When Si2H6 on GaN(0001) terminated by a 3:1 mix of OH and H2O on the top Ga atoms (0.95 intact molecules per nm²) is calculated with r²SCAN+rVV10 (remark: the slab has an unscreened polarization field; the surface is metastable, as it has a lower form), the energy cost of deforming the surface to its adsorbed geometry is 0.02 eV, the adsorbate preparation energy is 0.05 eV, the interaction energy of the strained adsorbate and surface in the distortion/interaction analysis is -0.39 eV and the dispersion component of the adsorption energy from the nonlocal correlation functional is -0.22 eV. When an In atom (bonded to 6 O; 3.90 Å from the defect) at an O vacancy holding one H (charge -1; as H on metal; the missing O was bonded to 2 In, 1 Ga and 1 Zn; nearest metals In at 1.7 Å, Zn at 2.2 Å, Ga at 2.3 Å, In at 3.1 Å and Ga at 3.4 Å) in amorphous phase of In-Ga-Zn-O with 2:3:1 cation stoichiometry is calculated with r2SCAN meta-GGA (remark: not checked against measurements; a learned potential made the glass; it may ionize in a larger cell; metals trap two of the electrons, and in HSE06 such forms are almost never as stable as charge +1; without the cell's charged background, about 0.2 eV higher per unit of positive charge; with the core hole its sign may differ), the In 1s binding energy shift in the initial-state approximation, relative to the In mean in the pristine film is 0.04 eV and the change in the atom's initial-state In 1s binding energy on introducing the defect is -0.04 eV. When a CuInP2S6-type monolayer of CuScP2Se6 (in a form with the mobile ion in the middle plane, moved towards the other metal, on the polar form's lattice) is calculated with r2SCAN meta-GGA (remark: not checked against measurements), the energy relative to the polar phase is 2.79 meV per 10-atom cell. We ran PBEsol on HSE06 geometries on Al on C's site next to a vacancy of C in C (Fd-3m) (charge 0, spin 1/2, about Cs symmetry, nucleus: C with 3 C at 1.51 to 1.52 Å and 1 Al at 2.06 Å, 2.73 Å from the atom with the most spin, mean of 2 alike) and found that its carbon-13 contact hyperfine coupling is 21.9 MHz, its axial component b of the carbon-13 hyperfine tensor (A∥ = a + 2b) is 8.20 MHz and its Voronoi spin population of the atom is 0.071 electrons. When an O atom (bonded to 4 In; 3.00 Å from the defect) at an O vacancy (charge 0; the missing O was bonded to 3 In and 1 Zn; nearest metals In at 1.2 Å, In at 2.2 Å, In at 2.4 Å, Zn at 2.6 Å and In at 3.6 Å) in amorphous In-Zn mixed oxide with a molar In-to-Zn ratio of 2:1 is calculated with r2SCAN meta-GGA (remark: not checked against measurements; a learned potential made the glass; it may ionize in a larger cell; with the core hole its sign may differ), the O 1s binding energy shift in the initial-state approximation, relative to the O mean in the pristine film is 0.47 eV and the change in the atom's initial-state O 1s binding energy on introducing the defect is 0.20 eV. We ran PBEsol on r²SCAN geometries on Hf substituted at the Ti position in non-crystalline Ti47N33O20 (average over sites) (remark: not checked against measurements; a learned potential made the glass) and found that its substitutional defect formation energy (bulk Hf and bulk Ti reservoirs) is 0.24 eV. When randomly placed Ta atoms on Cu sites in cubic Cu (Fm-3m) (concentration of 12.0 per 100 host sites) is calculated with DFT (PBEsol), the typical spacing from one tantalum atom to the closest other tantalum atom is 2.70 Å, the typical nearest-neighbor distance from Ta to Cu is 2.58 Å and the typical spacing from one copper atom to the closest other copper atom is 2.49 Å. We ran LAK on r²SCAN geometries on a Ga atom (bonded to 4 O; 2.88 Å from the defect) at interstitial H (charge -1; as H on metal; nearest metals Ga at 1.6 Å, Ga at 2.5 Å, Ga at 2.9 Å, Ga at 3.0 Å and Ga at 3.2 Å) in amorphous Ga-Zn mixed oxide with a molar Ga-to-Zn ratio of 2:1 (remark: such values missed their lab check; a learned potential made the glass; usually not the lowest form at this charge) and found that its ⁷¹Ga C_Q is 13.0 MHz. We ran LC-ωPBE-D3(BJ)/SMD//B3LYP-D4 with no outer waters on the aqueous equilibrium [HfF3(OH)(H2O)2] + HF + H2O ⇌ [HfF4(H2O)4] (remark: not checked against measurements, and ωB97M-V/SMD's mean absolute error on binding constants is 9.3 log units) and found that its common logarithm of the reaction equilibrium constant at 25 °C is 3.5. When single Sc atom on free-standing ML 1H-MoSe2 with a pair of nearest-neighbour vacant Se columns (at the preferred binding site) is calculated with r²SCAN+rVV10, the atom-to-midplane distance of the sheet is 2.05 Å, the q_Bader(Sc) is 1.57 e, the Hirshfeld atomic spin moment, Sc is 0.02 Bohr magnetons, the net magnetic moment (spin) is 1 Bohr magnetons, the shortest scandium–selenium distance is 2.57 Å and the shortest scandium–molybdenum distance is 2.75 Å. When the reaction AsH3(g) → AsH2* + H* (dissociative adsorption; AsH2 goes to the Al atom and H to the N atom) at two bonded surface atoms (bare Al and bare N) on clean (10-10) surface of AlN (1.23 nm² surface cell) is calculated with r²SCAN+rVV10, the change in outward electric dipole moment per cell on forming the activated complex from the unreacted surface is 0.21 e Å and the change in the supercell dipole normal to the surface (positive outward), products adsorbed vs. before the step is -0.31 e Å. When Li migration by the vacancy mechanism in Ti2AlN (P63/mmc) (on Al's site, paired with a vacancy of Al) is calculated with PBEsol on r²SCAN geometries (remark: the same calculation in r2SCAN missed its lab check), the Q at fixed vacancy concentration is 0.87 eV.